First-principles data

HISS + one-dimensional multiphonon theory with HSE06 coupling predicts that a Mn-for-Al substitution in wurtzite AlN (P6₃mc, hexagonal) (net magnetization 3 μB (q = +1), 4 μB (q = 0)) (remark: from an extrapolated curve; other routes probably dominate; such values missed their lab check badly, and real capture can be far faster) has a hole capture cross section by direct multiphonon emission at 300 K for the defect in charge state 0 of 3.3e-19 cm².